DFT results

Crystal	Space group	Case	Theory	Remark	Result
solid W(dmamp)2(NtBu)2	-	molecular crystal, SG P1̄, 2 f.u./primitive cell	r²SCAN+rVV10//rev-vdW-DF2	the same calculation in rev-vdW-DF2 missed its lab check on differences between like compounds	ΔE_sub (static, no vibrations) 135.9 kJ/mol; heat of sublimation at 298 K 132.2 kJ/mol
amorphous InGaZnO4 of low density (5.53 g/cm³)	-	O atom (bonded to 1 In, 1 Ga and 2 Zn; 3.22 Å from the defect) at an O vacancy (charge 0; the missing O was bonded to 2 In and 1 Ga; nearest metals In at 1.5 Å, In at 2.0 Å, Ga at 2.9 Å, Ga at 3.2 Å and In at 3.2 Å)	LAK on r²SCAN geometries	such values missed their lab check; a learned potential made the glass	¹⁷O QCC (C_Q) -2.69 MHz
Si	-	vanadium interstitial, N↑ − N↓ equivalent to 4 μB at q = +1 and 5 μB at q = 0	r2SCAN	the spin is unsure; this level is far from its measurements; such values missed their lab check	structural relaxation energy of the q = +1 state from the atomic positions of the q = 0 state 0.02 eV; SHR in charge state +1, from the geometry of charge state 0 0.72; ħω_eff, charge state q = +1, along the +1/0 configuration coordinate 31 meV; structural relaxation energy of the q = 0 state from the atomic positions of the q = +1 state 0.02 eV; SHR in charge state 0, from the geometry of charge state +1 0.70; ħω_eff, charge state q = 0, along the +1/0 configuration coordinate 30 meV
clean TiN(100)	-	tricarbonyl(cycloheptatriene)molybdenum adsorbed on a full inhibitor layer of acetic acid (bound by AcOH → C2H3O2* + ½ H2; 5.6 per nm²), less one molecule per cell,, 1.78 nm² periodic slab model	transition-state theory on r²SCAN+rVV10	not checked against measurements; with estimated vibrations	activation energy of non-dissociative desorption at 250 °C (Arrhenius) 1.18 eV; base-10 logarithm of the Arrhenius A factor for non-dissociative desorption in s⁻¹ at 250 °C 20.2; common logarithm of k_des in s⁻¹ for the molecularly adsorbed species leaving intact at 150 °C 6.1; common logarithm of k_des in s⁻¹ for the molecularly adsorbed species leaving intact at 250 °C 8.8; common logarithm of k_des in s⁻¹ for the molecularly adsorbed species leaving intact at 350 °C 10.6
a (110) superlattice of rock-salt MgO and CaO	-	2 and 2 cation planes in turn, stress-free, space group Pmmn, pseudocubic axes a ≤ b	LDA	not checked against measurements	lattice parameter a 4.423 angstrom; length of lattice vector b 4.423 angstrom; c 4.527 angstrom; unit-cell volume per formula unit (V/Z) 22.14 Å3; max. cell-angle deviation from 90° 0.8 degrees
amorphous SiO₂ bearing 4.1 silicon-bound CH₃ groups per square nanometer	-	C atom (bonded to 3 H and Al; one of 3 alike) of intact adsorbed AlMe3, surface concentration Γ = 0.69 nm⁻²	r²SCAN+rVV10	one small patch, and a learned potential made the glass; at best metastable, as a reacted form is lower	bond length d(C-H) 1.10 angstrom; bond length d(C-Al) 1.98 angstrom; vertical position with respect to the top non-H surface atom prior to adsorption 0.7 angstrom
F-covered W(110) (0.9 F atoms per nm² on the terrace)	-	etch step *W + *F → WF(g) (the W is an adatom, and takes F from the terrace), in-plane supercell area: 1.13 nm2	rev-vdW-DF2//r²SCAN+rVV10	not checked against measurements; a higher saddle may lie on the way; the open-shell product is less sure; the saddle may be that of another motion	largest cumulative energy rise from any state to a later one on the reaction and desorption pathway 6.83 eV
1T-HfS₂	P3̄m1	Ga_Hf center, chemical potentials referenced to the elemental phases	rev-vdW-DF2 with HSE06 band edges	not checked against measurements	formation energy with the Fermi level at midgap 4.07 eV; lowest-formation-energy charge state at midgap -1 e